With TPSS, we obtain for HfZrMoPd (space group P4mm) a formation energy of -0.43 eV atom⁻¹.
Calculations on ZnAu2Sn (space group Pm) with SevenNet-l3i5 (machine-learned potential) (remark: doubtful: it relaxed to a cell whose proportions differ from the given one's by over 8%) yield a formation energy of -0.13 eV atom⁻¹.
With r²SCAN+SOC, we obtain for YTa$_2$Rh$_3$ (space group P4/mmm) a formation energy of -0.54 eV atom⁻¹.
Calculations on SrPbZn2O2S2 (space group P3m1) with mBEEF (remark: doubtful: it includes the strain energy of another functional's geometry) yield a formation energy of -1.52 eV atom⁻¹.
With PET-OMat-S (machine-learned potential), we obtain for B$_3$AlN$_2$As$_2$ (space group Cm) a formation energy of -0.19 eV atom⁻¹.
Calculations on MoSbF$_6$ (space group R-3) with r²SCAN+rVV10 yield a formation energy of -2.45 eV atom⁻¹.
Calculations on CaPd$_2$Sn (space group R-3m) with BEEF-vdW yield a formation energy of -0.70 eV atom⁻¹.
With PET-OMAD-S (machine-learned potential), we obtain for W$_2$MoSi (space group P4$_2$/mmc) a formation energy of -0.19 eV atom⁻¹.
With DFT-LDA, we obtain for H$_2$I$_3$ (space group Fdd2) a formation energy of -0.33 eV atom⁻¹.
With GGA-PBEsol, we obtain for RuNiZnGa (space group F-43m) a formation energy of -0.27 eV atom⁻¹.
Calculations on ScTi$_2$PdN (space group I4/mcm) with HSE (remark: doubtful: it includes the strain energy of another functional's geometry) yield a formation energy of -1.23 eV atom⁻¹.
Calculations on In$_2$GaAlSb$_2$P$_2$ (space group P1) with r²SCAN+SOC yield a formation energy of -0.34 eV atom⁻¹.
With PET-MAD-S 1.6 (machine-learned potential), we obtain for HgCd$_2$SSe$_2$ (space group P3m1) a formation energy of -0.61 eV atom⁻¹.
Calculations on Mg$_2$Zn$_3$S$_4$Te (space group R3m) with DFT-LDA yield a formation energy of -0.93 eV atom⁻¹.
With HSE, we obtain for In2Al5P3As4 (space group R3m) (remark: doubtful: it includes the strain energy of another functional's geometry) a formation energy of -0.55 eV atom⁻¹.
Calculations on PdPt2Te3Se3 (space group R3) with vdW-DF3-opt2 yield a formation energy of -0.33 eV atom⁻¹.
Calculations on Mg2HgZn2Te5 (space group R3m) with DFT-LDA yield a formation energy of -0.50 eV atom⁻¹.
Calculations on Ta3Ni (space group Pm-3n) with RPA@r²SCAN yield a formation energy of -0.03 eV atom⁻¹.
Calculations on PdCu$_4$Bi (space group F-43m) with r²SCAN yield a formation energy of 0.05 eV atom⁻¹.
With r²SCAN, we obtain for Ba$_2$Ca$_4$P$_2$SbAs (space group I4mm) a formation energy of -1.24 eV atom⁻¹.
Calculations on tetragonal TaCaNO₂ (space group P4mm) with RPA@r²SCAN yield a formation energy of -2.50 eV atom⁻¹.
Calculations on TiNiCuZn (space group F-43m) with HSE (remark: doubtful: it includes the strain energy of another functional's geometry) yield a formation energy of -0.23 eV atom⁻¹.
Calculations on HfZrCu$_4$ (space group F-43m) with MACE-MPA-0 (machine-learned potential) yield a formation energy of -0.07 eV atom⁻¹.
Calculations on ZrTiPd (space group I4mm) with MS2 (remark: doubtful: it includes the strain energy of another functional's geometry) yield a formation energy of -0.46 eV atom⁻¹.
With r²SCAN, we obtain for BaCaNb$_2$B$_8$ (space group Immm) a formation energy of -0.42 eV atom⁻¹.
With r²SCAN, we obtain for Zr4C3P (space group Pm-3m) a formation energy of -0.98 eV atom⁻¹.
Calculations on Hg2Be3S5 (space group R3m) with HSE yield a formation energy of -0.66 eV atom⁻¹.
With MACE-MPA-0 (machine-learned potential), we obtain for LiBaOH (space group P4/nmm) a formation energy of -1.54 eV atom⁻¹.
With DFT-LDA, we obtain for Cu2TeBr6 (space group R-3) (remark: doubtful: it includes the strain energy of another functional's geometry) a formation energy of -0.54 eV atom⁻¹.
Calculations on Na2HfZr3N6 (space group Cm) with MACE-MPA-0 (machine-learned potential) yield a formation energy of -1.39 eV atom⁻¹.
With PET-OMat-S (machine-learned potential), we obtain for Cd2SnSe2S2 (space group Fmm2) a formation energy of -0.50 eV atom⁻¹.
With HSE, we obtain for SrInSiH (space group P3m1) a formation energy of -0.34 eV atom⁻¹.